DFT results

[r²SCAN+rVV10] In2NaKBr4 (P2/m): m_e* at 5° from [101] = 0.46 mₑ, electron effective mass along b = 0.72 mₑ, m_e* at 2° from [10−1] = 1.0 mₑ
[r²SCAN+rVV10 shifted to the HSE06 gap] C4H4N2 (Pna21): direct-transition absorption onset at α = 1 × 10⁴ cm⁻¹ = 4.96 eV, computed absorption onset relative to the band gap = 0.19 eV, direct-transition absorption onset at α = 10 × 10⁴ cm⁻¹ = 6.26 eV, absorption coefficient at 589 nm from direct transitions = 0.00 per μm, ideal solar cell efficiency for a 0.5 μm thick absorber with direct absorption only = 0.0 %
[r²SCAN+rVV10] Rb4GeTcS6 (P1): Ge–S nearest-neighbor distance = 2.18 Å, Tc–S nearest-neighbor distance = 2.18 Å, Rb–S nearest-neighbor distance = 3.23 Å
[r²SCAN] Pd3NiTiHf2As4 (Pm): absolute value of eQV_zz/h at the nickel nucleus = 14.0 MHz, highest ν_NQR(Ni) = 7.09 MHz
[r²SCAN] MoV2Ta (P4/mmm): formation energy per atom = -0.1 eV/atom
[r²SCAN shifted to the HSE06 gap] IrBa2O4 (P21/c): n_∞ = 2.13, optical dielectric constant = 4.52, refractive index at a wavelength of 589 nm = 2.27, optical birefringence (λ → ∞) = 0.177, Δn(589 nm) = 0.241, direct-transition absorption onset at α = 1 × 10⁴ cm⁻¹ = 2.33 eV
[r²SCAN+U] WCrSr2O6 (P21/c): absolute value of eQV_zz/h at the chromium nucleus = 11.7 MHz, highest ν_NQR(Cr) = 6.03 MHz, W-site V_zz = 14.6 ×10²¹ V/m², W quadrupolar asymmetry parameter η_Q = 0.09
[r²SCAN+rVV10] TlLiGe2Cl6 (C2/c): Ge-site V_zz = -9.36 ×10²¹ V/m², Ge quadrupolar asymmetry parameter η_Q = 0.10, absolute value of eQV_zz/h at the germanium nucleus = 44.4 MHz, highest ν_NQR(Ge) = 7.39 MHz